## cubic NbIr3(110)/orthorhombic YScO3(100) interface
r2SCAN+rVV10 results
shortest film–substrate distance: 1.96 Å
interfacial dipole: 0.567 eV

## TiN(110)/single-layer TiS3 contact
r2SCAN+rVV10 with HSE06 band edges results
remark: the sheet didn't stay whole; this method failed a lab check: a barrier's change between two contacts, against spectra
φBn: 0.200 eV
φBp: 0.915 eV

## TiN(110)/Sn(100) interface
r2SCAN+rVV10 results
interfacial cleavage energy: 1.99 J/m²
effective work of adhesion min(W_sep, 2γ_metal): 1.19 J/m²
contact angle (CA): 0 deg
equilibrium interface separation deq: 2.29 Å

## orthorhombic Cu3Ge(001)/hexagonal WN(10-12) interface
r2SCAN+rVV10 results
shortest film–substrate distance: 2.47 Å
contact potential difference (CPD): 0.319 eV

## tetragonal Ga2Te5(100) deposited on rhombohedral GaGeTe(0001)
r2SCAN+rVV10 with HSE06 band edges results
valence band offset (Ga2Te5 relative to GaGeTe): -1.22 eV
conduction band offset (Ga2Te5 relative to GaGeTe): -0.530 eV

## orthorhombic Ir2Si(010)/tetragonal InGaSb2(100) [zincblende (110)] interface
r2SCAN+rVV10 results
remark: this method failed a lab check: work of separation
work of separation (WoS): 2.38 J/m²

## cubic BN(110) deposited on tetragonal XeF2(101)
r2SCAN+rVV10 with HSE06 band edges results
valence band offset (BN relative to XeF2): -0.441 eV
conduction band offset (BN relative to XeF2): 1.47 eV

## Fm-3m HfC(100) on I-4 BAsO4(100), fit 2
r2SCAN+rVV10 results
remark: this method failed a lab check: work of separation
work of separation (WoS): 0.442 J/m²

## Pm-3m LaPb3(111) on P-6c2 BaTiSi3O9(0001)
r2SCAN+rVV10 with HSE06 band edges results
remark: this method failed a lab check: a barrier's change between two metals on one substrate
φBn: 1.50 eV
φBp: 3.57 eV

## MgZnO (12.5% Mg)/Mg0.125Cd0.125Zn0.75O grown on GaN(10−10)
HSE06+SOC results
remark: this method failed a lab check: barrier for holes
valence band offset (Mg0.125Zn0.875O relative to Mg0.125Cd0.125Zn0.75O): -0.0581 eV

## Pm-3m BaMoO3(111) on R-3 In6WO12(0001)
r2SCAN+rVV10 results
shortest film–substrate distance: 1.88 Å
interfacial dipole: -0.319 eV

## P63/mmc Zr(0001) on Fm-3m Cu(111), fit 2
r2SCAN+rVV10 results
work of separation (WoS): 3.69 J/m²
shortest film–substrate distance: 2.58 Å
contact potential difference (CPD): -0.603 eV